First-principles data

Crystal & System & Theory & Remark & Binding energy (positive if bound) relative to 2 separate atoms of interstitial H 7.9 Å into the Si (Fermi level at the VBM of Si) [eV] & Binding energy (positive if bound) relative to 2 separate atoms of interstitial H 7.9 Å into the Si (Fermi level at mid-gap of Si) [eV] & Binding energy (positive if bound) relative to 2 separate atoms of interstitial H 7.9 Å into the Si (Fermi level at the CBM of Si) [eV] \\
\hline
silicon vacancy with 2 added hydrogen atoms near the interface of HfSiO4 on silicon(001) & 3.1 Å into the Si from interface 1, the upper (001) face of Si against HfSiO4 & HSE06 & one site in one model; includes a wider rearrangement of the stack; the defect moves or rebonds away from this site; not checked against measurements & 2.24 & 3.37 & 3.10 \\